Simulation summary

Mg₄Ag₃ (R3̄, No. 148), neutral point defect Ag(Mg) (next to 6 Ag and 2 Mg), Ag-rich case, periodic cell with 28 atoms by HSE06 (remark: doubtful: it includes the strain energy of another functional's geometry) → formation energy E_f -0.28 eV
AuCu₂ (I4/mmm, No. 139), (110) face, thickness t = 4.3 Å by WC → average DOS within approximately ±0.2 eV of the Fermi level 0.344 states/eV per atom
MgAg₂GeTe₄ (I4̄2m, No. 121), (100) face, thickness t = 15.8 Å by PBEsol → computed direct gap Eg,dir 0.405 eV
silica (C2/m, No. 12), point defect Al(Si) (site 2 of 3), 1 in every 12 substituted by r2SCAN → total magnetic moment per cell 1 μB, largest local spin magnetic moment μ_spin 0.182 μB
Ba₃Al₂Sn₃ (P2₁/m, No. 11), neutral point defect Va(Sn) (3-fold site), supercell size: 32 atoms by HSE06 → computed energy gap between occupied and unoccupied states 0.024 eV
MoCoSi (F4̄3m, No. 216), (110) face, thickness t = 7.8 Å by PBEsol (remark: doubtful: the gap is so narrow that the bands may be crossed or inverted) → computed direct gap Eg,dir 0.298 eV
AuCuSnBi (P3m1, No. 156), (112̄0) face, thickness t = 4.4 Å by PBEsol → workfunction 4.39 eV
Zn₂HgIn₃P₃S₃ (Cm, No. 8) by PET-MAD-S 1.6+D3(BJ) (machine-learned potential) → G_Hill 28.06 GPa, isotropic Young's modulus in the Voigt–Reuss–Hill (VRH) scheme 73.73 GPa, largest normal-mode wavenumber at the simulation cell's Brillouin-zone center 375.4 cm^-1, energy of mixing ΔE_mix (reference states: HgInPS and ZnInPS, both in space group R3m) -5.497 meV per atom, Poisson's ratio (Voigt–Reuss–Hill average) 0.314, polycrystalline longitudinal sound velocity 4.502 km/s
Y3NbO7 (C2221), neutral Y vacancy (7-fold site), 44-atom cell by HSE06 (remark: doubtful) → computed largest spacing between adjacent energy levels near the Fermi level 1.988 eV
MoVC₂ (P3̄m1, No. 164), (101̄0) face, thickness t = 12.4 Å by HSE06 → computed band-gap energy 0.00 eV
ilmenite nickel titanate, point defect Ta(Ni), 1 in every 8 substituted by rVV10+U (remark: not the ground state) → total magnetic moment per cell 11 μB, largest local spin magnetic moment μ_spin 1.805 μB
Al₃As₂Sb (P6₃mc, No. 186), (101̄0) face, thickness t = 10.7 Å by HSE12s → electron affinity (EA) 3.73 eV
Ag₅Cu₂ (C2/m, No. 12), (100) face, thickness t = 4.7 Å by LDA (remark: doubtful: it includes the strain energy of another functional's geometry) → surface energy σ 1.65 J/m^2
IrCo₄Al₅ (P4/mmm, No. 123) by PBEsol (remark: without LO-TO splitting) → highest phonon wavenumber at q = 0 (without LO–TO splitting) 430 cm^-1
Ga₄Al₂P₃Sb₃ (P3m1, No. 156), point defect In(Ga) (site 4 of 4), 1 in every 12 substituted by HISS → computed largest spacing between adjacent energy levels near the Fermi level 0.593 eV, computed energy gap between occupied and unoccupied states 0.593 eV
Rb₂Zn₃O₄ (C2/c, No. 15), neutral point defect Znᵢ, 36-site supercell, all Δμ = 0 relative to the elemental phases by PBEsol → formation energy E_f 2.85 eV
PtGeTe (Pca21), (010) surface, 12.6 Å film by HISS → computed band-gap energy 0.37 eV
La₃In₄Ge (I4/mcm, No. 140), point defect Tl(In), 1 in every 16 substituted by PBEsol (remark: doubtful: the cells may differ in a second way, such as a distortion that only some of them made, so their differences needn't come from the stated change) → average DOS within approximately ±0.4 eV of the Fermi level 0.633 states/eV per atom
Mg2RhIn3 (Pmma), neutral H interstitial, 24-atom cell, from the pure elements by LDA (remark: doubtful: it includes the strain energy of another functional's geometry) → formation energy E_f 0.77 eV
YRe4Si2 (P42/mnm), (001) surface, 8.2 Å film by SG4 (remark: doubtful: it includes the strain energy of another functional's geometry) → surface energy σ 3.14 J/m^2
CaTlI₃, point defect Cd(Tl) in a sheet, 1 in every 6 substituted by PBEsol → substitution energy E_sub 1.32 eV
Sb₂SeTe₂ (C2/m, No. 12), freestanding sheet, 1-layer by r2SCAN+D3(BJ) → cleaving energy 0.32 J/m^2
BaPtGa (P4/nmm) by PBEsol (remark: without LO-TO splitting) → highest phonon wavenumber at q = 0 (without LO–TO splitting) 186 cm^-1
Nb₃GeC (Cmcm, No. 63) by PBEsol → formation energy -0.65 eV per atom
Sn₃PS₄F₃ (R3, No. 146), neutral point defect Hᵢ, supercell size: 33 atoms by PBEsol → maximum displacement of a host atom from its unrelaxed position 2.346 angstrom
Ca₃Zn₄ (Immm, No. 71), (010) face, thickness t = 11.1 Å by r2SCAN+rVV10 → surface energy σ 0.98 J/m^2
Ti₆Al₂P (P6̄2m, No. 189), neutral point defect Va(Ti) (14-fold site), supercell size: 54 atoms by PBEsol → average DOS within approximately ±0.4 eV of the Fermi level 1.003 states/eV per atom
Sn3Pt2S10 (C2/m), As substituting for S (site 1 of 5), 1 in 30 by r2SCAN+D3(BJ) → cell parameter a 13.17 angstrom, unit cell dimension b 3.623 angstrom, unit cell dimension c 13.67 angstrom, average nearest-neighbor distance at the 3-coordinate dopant site 2.649 angstrom, volumetric strain based on volume per atom -0.608 %
Ni3Cu (P4/mmm), (110) surface, 5.2 Å film by PBEsol → surface energy σ 2.51 J/m^2
LiFeO₃ (P1, No. 1), point defect Ru(Fe) (site 2 of 2), 1 in every 6 substituted by HSE06 (remark: not the ground state) → computed energy gap between occupied and unoccupied states 1.340 eV, total magnetic moment per cell 16 μB, largest local spin magnetic moment μ_spin 2.676 μB
MgY₂F₈ (C2/m, No. 12), (001) face, thickness t = 12.9 Å by r2SCAN → electron affinity (EA) 0.89 eV
La₆IrCo (R3̄, No. 148) by PET-OMat-S (machine-learned potential) → C44 12.21 GPa, Poisson's ratio (Voigt–Reuss–Hill average) 0.347, polycrystalline longitudinal sound velocity 2.767 km/s, transverse sound velocity vt of the polycrystalline aggregate 1.339 km/s, elastic Debye temperature θD 138.0 K